DFT results

Calculations on intermetallic Ru₅Ir (P6̄2m, No. 189) with DFT-r2SCAN yield an absorption of a small sphere in water (400 to 700 nm) of 5.4 μm²/μm³ and an absorption of a small sphere in water (700 to 1350 nm) of 3.1 μm²/μm³. With r2SCAN+rVV10 shifted to the HSE06 gap, we obtain for rubidium thallium indium bromide (RbTl₂In₃Br₆) (C2/m, No. 12) a refractive index at 589 nm (at 7° from a) of 2.35, a refractive index at 589 nm (nearly perpendicular to the ab plane) of 2.36 and a refractive index at 589 nm (along b) of 2.37. With r2SCAN shifted to the HSE06 gap, we obtain for Tb(IO₃)₃ (P2₁/c, No. 14) (remark: 4f levels left out) an onset of direct absorption at 1 per μm of 5.09 eV, a calculated onset above band gap of 0.08 eV, an onset of direct absorption at 10 per μm of 5.22 eV, a direct absorption at 589 nm of 0.00 per μm and an efficiency of an ideal solar cell 0.5 μm thick by direct absorption of 0.0 %. With r2SCAN+U shifted to the HSE06 gap, we obtain for francium lithium molybdenum oxide (FrLiMoO₄) (F4̄3m, No. 216) a refractive index at long wavelengths of 1.71, an electronic permittivity of 2.93, a refractive index at 589 nm of 1.74, a Abbe number of 35, an onset of direct absorption at 1 per μm of 5.98 eV and a calculated onset above band gap of 0.04 eV. Calculations on La12Fe6Bi (Im-3) with DFT-r2SCAN yield a states at the Fermi level per eV per atom of its element (La 5d) of 0.74, a states at the Fermi level per eV per atom of its element (La 4f) of 0.076, a states at the Fermi level per eV per atom of its element (Fe 3d) of 0.57, a states at the Fermi level per eV per atom of its element (Bi 6s) of 0.027 and a states at the Fermi level per eV per atom of its element (Bi 6p) of 0.23. With DFT-r2SCAN, we obtain for intermetallic BaZn₂GaAl (I4mm, No. 107) an interband ε2 (0.5 eV) of 41, an interband ε2 (0.75 eV) of 22, an interband ε2 (1 eV) of 18, an interband ε2 (1.25 eV) of 19, an interband ε2 (1.5 eV) of 14 and an interband ε2 (2 eV) of 20. Calculations on RaBPO5 (P3221) with DFT-r2SCAN yield a volume of 14 Å³/atom. Calculations on intermetallic TaPt₉Zn₂ (P4/mmm, No. 123) with DFT-r2SCAN yield a colour CIELAB (L*) of 84, a colour CIELAB (a*) of -2, a colour CIELAB (b*) of -1 and a colour CIELAB (C*) of 2. With r2SCAN+U, we obtain for InUF6 (Fm-3m) an energy above hull of 182 meV/atom and a density of 3.51 g/cm³. With r2SCAN shifted to the HSE06 gap, we obtain for rubidium palladium oxide (Rb₂PdO₂) (Immm, No. 71) a refractive index at long wavelengths of 2.01, an electronic permittivity of 4.04, a refractive index at 589 nm of 2.07, a birefringence at long wavelengths of 0.276, a birefringence at 589 nm of 0.324 and a Abbe number of 22. Calculations on Ca3RhN3 (Cmcm) with DFT-r2SCAN yield a field gradient Vzz (Rh) of -19.7 ×10²¹ V/m² and a field gradient's asymmetry (Rh) of 0.65. Calculations on Cs₆H₄S (Cmcm, No. 63) with DFT-HSE06 yield a calculated least direct gap of 3.35 eV and a calculated band gap with spin-orbit coupling of 3.35 eV. With r2SCAN+rVV10, we obtain for hafnium tungstate (P3̄m1, No. 164) a mean electron effective mass of 0.95 m_e. With DFT-r2SCAN, we obtain for copper telluride (Cu₇Te₄) (P3̄m1, No. 164) a nearest neighbours (Cu–Cu) of 2.52 Å and a nearest neighbours (Cu–Te) of 2.56 Å. With r2SCAN+rVV10, we obtain for sodium lead lanthanum selenide (NaPb₂LaSe₄) (P2/m, No. 10) an energy above hull of 28 meV/atom, a cohesive energy of 4.11 eV/atom, a density of 6.51 g/cm³ and a formation energy with spin-orbit coupling of -1.255 eV/atom. Calculations on ordered TiFeIrIn₀.₅Ga₀.₅ (P4̄m2, No. 115) with DFT-r2SCAN yield a reflectance (450 nm) of 51 %, a reflectance (550 nm) of 46 %, a reflectance (633 nm) of 49 % and a reflectance (650 nm) of 49 %. With DFT-r2SCAN, we obtain for intermetallic Mn₂WGa (Fm3̄m, No. 225) a volume of 14 Å³/atom. With DFT-r2SCAN, we obtain for intermetallic Sc₂IrIn (P4/mmm, No. 123) a mean Bader charge (Sc) of 1.51 e, a mean Bader charge (Ir) of -1.96 e and a mean Bader charge (In) of -1.06 e. With r2SCAN shifted to the HSE06 gap, we obtain for Na5Eu4Si4O16F (I-4) an onset of direct absorption at 1 per μm of 3.52 eV, a calculated onset above band gap of 0.01 eV, an onset of direct absorption at 10 per μm of 3.59 eV, a direct absorption at 589 nm of 0.00 per μm and an efficiency of an ideal solar cell 0.5 μm thick by direct absorption of 1.2 %. Calculations on intermetallic Ag₄Au (C2/m, No. 12) with DFT-r2SCAN yield an interband ε2 (0.5 eV) of 76, an interband ε2 (0.75 eV) of 20, an interband ε2 (1 eV) of 7.3, an interband ε2 (1.25 eV) of 3.6, an interband ε2 (1.5 eV) of 2.0 and an interband ε2 (2 eV) of 0.89. Calculations on intermetallic YMgAgCd (F4̄3m, No. 216) with DFT-r2SCAN yield a mean Bader charge (Y) of 1.56 e, a mean Bader charge (Mg) of 1.47 e, a mean Bader charge (Ag) of -1.58 e and a mean Bader charge (Cd) of -1.45 e. With DFT-r2SCAN, we obtain for Ruddlesden–Popper SrLa₂Fe₂O₇ (I4/mmm, No. 139) a Neel temperature of 591 K, a mean field temperature of 1130 K, a Curie Weiss temperature of -1090 K, a magnon bandwidth of 128 meV and a fastest magnon speed of 47 km/s. Calculations on CrCo2Ru (P4/mmm) with DFT-r2SCAN yield a nearest neighbours (Co–Co) of 2.55 Å and a nearest neighbours (Cr–Ru) of 2.55 Å. Calculations on Li4ZrF8 (Pnma) with DFT-r2SCAN yield an electron mass (along a) of 4.6 m_e, an electron mass (along c) of 7.4 m_e and an electron mass (along b) of 19 m_e. With DFT-r2SCAN, we obtain for alpha-dizinc pyrophosphate a hole mass (at 13° from [10−1]) of 1.1 m_e, a hole mass (along b) of 2.1 m_e and a hole mass (at 27° from [101]) of 9.5 m_e. With DFT-r2SCAN, we obtain for RbZn₂(BO₃)Cl₂ (R32, No. 155) a mean Bader charge (Rb) of 0.88 e, a mean Bader charge (Zn) of 1.32 e, a mean Bader charge (B) of 2.42 e, a mean Bader charge (O) of -1.49 e and a mean Bader charge (Cl) of -0.73 e. With DFT-r2SCAN, we obtain for zirconium tantalum antimonide (ZrTaSb) (I4/mmm, No. 139) an electrons per atom (filled shells, Sb 5p) of 3.6 and a band centre from the Fermi level (filled shells, Sb 5p) of -4.22 eV. With r2SCAN+rVV10 shifted to the HSE06 gap, we obtain for C16H18O8Zn (C2) a refractive index at 589 nm (nearly perpendicular to the ab plane) of 1.68, a refractive index at 589 nm (along b) of 1.74 and a refractive index at 589 nm (at 3° from a) of 1.85. Calculations on disodium hexachloropalladate (P2₁/c, No. 14) with DFT-r2SCAN yield a mean electron effective mass of 2.70 m_e. With r2SCAN+U, we obtain for CaMo3O(PO4)3 (P21/m) an elastic constant (C11) of 66.7 GPa, an elastic constant (C12) of 45.0 GPa, an elastic constant (C13) of 69.5 GPa, an elastic constant (C22) of 298 GPa, an elastic constant (C23) of 45.6 GPa and an elastic constant (C33) of 189 GPa. With DFT-r2SCAN, we obtain for Ba3YIrO6 (R-3c) a field gradient Vzz (Ba) of 11.3 ×10²¹ V/m², a field gradient's asymmetry (Ba) of 0.39, a quadrupole coupling size (Ba) of 64.5 MHz, a highest NQR line (Ba) of 33.1 MHz, a field gradient Vzz (Y) of -16.3 ×10²¹ V/m² and a field gradient's asymmetry (Y) of 0.00. With DFT-r2SCAN, we obtain for intermetallic YScMg₂ (Fm3̄m, No. 225) a net magnetic moment of 0.1 μB/atom.